With LAK on r2SCAN geometries, we obtain for a Ga atom (bonded to 5 O; 3.11 Å from the defect) at interstitial H (charge -1; as H on metal; nearest metals Ga at 1.5 Å, In at 2.2 Å, Ga at 2.7 Å, Ga at 3.1 Å and Ga at 3.2 Å) in a-InGaO (In:Ga = 1:5) (remark: such values missed their lab check; a learned potential made the glass; usually not the lowest form at this charge) a ⁷¹Ga QCC (C_Q) of 7.7 MHz.

Calculations on a Ga atom (bonded to 4 O; 3.85 Å from the defect) at an O vacancy (charge +2; the missing O was bonded to 3 Ga; nearest metals Ga at 2.1 Å, Ga at 2.2 Å, Ga at 3.0 Å, Ga at 3.1 Å and Ga at 3.3 Å) in amorphous-phase Ga2O3 with LAK on r2SCAN geometries (remark: such values missed their lab check; a learned potential made the glass) yield a ⁷¹Ga QCC (C_Q) of -21.3 MHz.

Calculations on a Ga atom (bonded to 4 O; to 5 O without the defect; 3.95 Å from the defect) at an O vacancy (charge 0; the missing O was bonded to 3 Ga and 1 Zn; nearest metals Ga at 1.4 Å, Ga at 1.8 Å, Zn at 2.6 Å, Ga at 2.8 Å and Ga at 3.5 Å) in amorphous Ga-Zn oxide (Ga:Zn = 5:1) with LAK on r2SCAN geometries (remark: such values missed their lab check; a learned potential made the glass; includes a lasting rearrangement of the glass) yield a ⁷¹Ga QCC (C_Q) of 10.7 MHz.

Calculations on a Ga atom (with a share of the trapped electrons; neighbours O at 1.94, 1.94, 1.95 and 2.22 Å; nearest metal Ga at 2.42 Å; 1.72 Å from the defect) at an O vacancy (charge 0; the missing O was bonded to 3 Ga; nearest metals Ga at 1.2 Å, Ga at 1.7 Å, Ga at 3.0 Å, Zn at 3.1 Å and Ga at 3.5 Å) in In-Ga-Zn oxide (amorphous, 1:4:1 metal atomic ratio) with LAK on r2SCAN geometries (remark: such values missed their lab check; a learned potential made the glass) yield a ⁷¹Ga QCC (C_Q) of -19.9 MHz and an asymmetry parameter of the nuclear quadrupole interaction of 0.28.

Calculations on a Ga atom (bonded to 5 O at 1.86 to 2.09 Å) in a-GaZnO (Ga:Zn = 2:1) (defect-free, quenched sample 6) with HSE06 on r2SCAN geometries (remark: such values missed their lab check; a learned potential made the glass) yield a ⁷¹Ga QCC (C_Q) of 22.3 MHz.